Compound, System, Method, Remark, Coating-induced work function change [eV]
bare Mo(110), "ordered monolayer of the amine C8H19N (R-NH2 → RNH2*, R = octyl), 4.77 molecules per nm², 1 per cell", BEEF-vdW on rev-vdW-DF2 geometries, this kind of calculation missed its lab check; such changes were mostly too negative, -2.65